Calculated properties

[PBE] IrRh (P4/mmm), (001) in-plane biaxial strain of -2.25%: lattice parameter along the a axis = 2.658 Å, lattice parameter c = 3.930 Å, mass density = 17.66 g/cm3, nearest-neighbor distance averaged over all atoms = 2.658 Å, min. Ir–1NN distance = 2.658 Å, distance from Ir to its farthest first-shell neighbor = 2.719 Å
[PBE] Ta2CrC3 (Immm): volume = 10.6 Å3/atom
[LAK] La2LuAlO6 (P4/mmm): volume = 13.4 Å3/atom
[r²SCAN] Na2LaBiSb (P4/nmm) (remark: doubtful: it includes the strain energy of another functional's geometry): E_f = -0.61 eV per atom
[PBE] B2NSb (P-4m2): E_f = 0.65 eV per atom
[PET-OMat-S (machine-learned potential)] Pb2CGe (P3m1): volume = 23.3 Å3/atom
[PBE] ZrTe2, sheet, +3% biaxial strain in its plane: nearest-neighbor distance averaged over all atoms = 2.937 Å, vertical height h between the lowest and highest atoms = 3.482 Å, min. Zr–1NN distance = 2.937 Å, distance from Zr to its farthest first-shell neighbor = 2.937 Å
[PBEsol] Sc4TiN4P (Cm): electronic density of states near the Fermi level (within about 0.2 eV) = 0.203 states/eV per atom